At the DFT (r2SCAN) level, a Ga atom (bonded to 4 O at 1.86 to 1.91 Å) in amorphous ternary oxide containing gallium and zinc in a mole ratio of 2 to 1 (non-defective cell, melt-quench realization 6) (remark: such values missed their lab check; a learned potential made the glass) shows a quadrupole coupling C_Q of ⁷¹Ga of -18.8 MHz and a field-gradient asymmetry η of 0.62.

At the DFT (r2SCAN) level, a Ga atom (bonded to 6 O; 3.51 Å from the defect) at interstitial H (charge -1; as a hydroxyl; nearest metals Ga at 2.5 Å, Ga at 2.5 Å, Ga at 2.6 Å, Ga at 2.6 Å and Ga at 3.0 Å) in amorphous In-Ga oxide (In:Ga = 1:5) (remark: such values missed their lab check; a learned potential made the glass; metals trap two of the electrons, and in HSE06 such forms are almost never as stable as charge +1) shows a quadrupole coupling C_Q of ⁷¹Ga of -28.3 MHz and a field-gradient asymmetry η of 0.07.